rVV10 gives the (110) surface of Ca3RhSn3 (C2/m) (8.4 Å film) a density of states N(E) averaged over approximately EF ± 0.2 eV of 0.461 states/eV per atom. r2SCAN gives Sc_V (site 4 of 4) in VOF2 (P1) (1 in 12) a total spin magnetic moment of the cell of 10 Bohr magnetons and a maximum site-projected spin moment of 1.371 Bohr magnetons. r2SCAN predicts that In_Ga (site 2 of 5) in Ga5AlAsSb5 (P3m1) (1 in 15) has a lattice constant a of 4.296 angstrom, a length of lattice vector c of 21.25 angstrom, an average of the 4 shortest interatomic distances from the doping site of 2.786 angstrom and a per-atom volume change ΔV/V0 of 1.158 %. HSE06 gives a neutral Hg vacancy (next to 1 S and 3 Te) in Hg2Zn4STe5 (Cm) (36-atom cell, from the pure elements) (remark: doubtful: it includes the strain energy of another functional's geometry) a formation energy of 2.4 eV. PBE0 predicts that Ta substituting for Ga in zinc-blende GaSb (F-43m) (6.25% Ta) has a total spin magnetic moment of the cell of 2 Bohr magnetons and a maximum site-projected spin moment of 1.283 Bohr magnetons. HSE06 gives neutral Al_As (next to 4 In) in In4AlAs4Sb (I-4m2) (30-atom cell) a calculated largest gap near EF of 0.378 eV and a calculated HOMO-LUMO gap of 0.000 eV. r²SCAN+D3(BJ) gives O_N in YZr4N4 (I4/m) (1 in 16) a density of states N(E) averaged over approximately EF ± 0.4 eV of 0.343 states/eV per atom. BEEF-vdW predicts that a (100) slab of Fe2Ir (C2/m) (16.7 Å film) has a net magnetization of 2.0 μB/atom. PBEsol predicts that a (001) surface slab of ScZnIn2 (about 7 Å thick ({0001} on the underlying hexagonal axes), with Mg for the outermost In) has a mean nearest-neighbour distance of 2.908 angstrom, a distance between the outermost atomic planes of 5.153 angstrom and a minimum distance d_min from a substitution site to any atom in the rest of the slab of 2.976 angstrom. r2SCAN predicts that Ni_Pd in pyrite-type PdSe2 (1 in 8) has a substitution energy E_sub of 0.2 eV. PBEsol predicts that a (100) slab of Rb3AuI2 (I4/mmm) (7.6 Å film) has an electron affinity χ of 2.1 eV. PBEsol predicts that neutral V_Al in Mg4Au5Al (P4/mmm) (40-atom cell, from the pure elements) (remark: doubtful) has a formation energy of 0.8 eV. r²SCAN+D3(BJ)-ATM gives Se_O (site 8 of 8) in MgZn3W4O16 (P2) (1 in 32) a substitution energy E_sub of 4.9 eV. r2SCAN gives the (100) surface of Hf4NbC5 (I4/m) (14.5 Å film) a calculated band gap of 0.0 eV. r2SCAN gives Ba3In2Ge4 (C2/m) a shortest nearest-neighbor distance of 2.697 angstrom. HSE06 gives La2PdCu3Al4 (P-4m2) a density of states N(E) averaged over approximately EF ± 0.4 eV of 0.549 states/eV per atom. BEEF-vdW gives Cd_Ga (site 2 of 3) in In4Ga3AlSb8 (Cm) (1 in 6) a calculated HOMO-LUMO gap of 0.000 eV. PBEsol gives a (100) surface slab of MnCo4Ni4 (about 11 Å thick (on the ordered crystal's own axes), with Pd for the outermost Ni) a workfunction of 4.7 eV. PBEsol gives Zr5TaRu8Ga2 (P2/m) a V/N of 16 Å3/atom. HSE06 gives Fe_Mn in MnSe (I-4m2) (1 in 16) a calculated HOMO-LUMO gap of 3.160 eV, a total spin magnetic moment of the cell of 1 Bohr magnetons and a maximum site-projected spin moment of 4.492 Bohr magnetons. HSE06 gives Ga_Ge in La5Rh2Ge (Fmmm) (1 in 4) (remark: doubtful: it includes the strain energy of another functional's geometry) a substitution energy E_sub of 0.7 eV. r2SCAN predicts that a (110) slab of MgSnBi2 (I-42d) (11.9 Å film) has a calculated band gap of 0.3 eV. r²SCAN+SOC predicts that Ga_Si (site 1 of 4) in TiSi4TaC6 (P3m1) (1 in 16) (remark: doubtful: it includes the strain energy of another functional's geometry) has a substitution energy E_sub of 1.2 eV. PBEsol gives neutral Si_Au (5-fold site) in YAu2Al4Si (P4/nmm) (32-atom cell, from the pure elements) a formation energy of 2.2 eV.